DFT results

- trigonal Cs2ThCl6 [P-3m1, #164]: HSE06 calculated minimum direct band gap 6.41 eV
- hexagonal Fe2Mo3N6 [P63/mcm, #193]: r²SCAN ρ_calc 7.15 g/cm3, energy above the convex hull of competing phases 21 meV/atom, E_coh 5.40 eV per atom, density of states at the Fermi level 0.04 per eV per atom
- rhombohedral W4Re2C5 [R-3m, #166]: r²SCAN ρ_calc 16.50 g/cm3, energy above the convex hull of competing phases 49 meV/atom, E_coh 7.83 eV per atom, density of states at the Fermi level 0.22 per eV per atom
- tetragonal Co3Rh4Cd [P4/mmm, #123]: r²SCAN ΔHf 0.02 eV per atom
- hexagonal BaCrO3 [P63/mmc, #194]: r2SCAN+U ρ_calc 5.75 g/cm3, density of states at the Fermi level 0.45 per eV per atom
- stannite-type copper zinc silicon sulfide: HSE06 net spin moment 0.00 μB/atom
- hexagonal La3Rh10Ge5 [P-62m, #189], spin polarisation off: r²SCAN ΔHf -0.77 eV per atom
- CoTcO3 [R3c]: r2SCAN+U highest magnetic moment on any atom 2.54 μB, saturation magnetization 0.00 T, energetic preference for ferromagnetism over the lowest-lying alternative ordering -143 meV per magnetic atom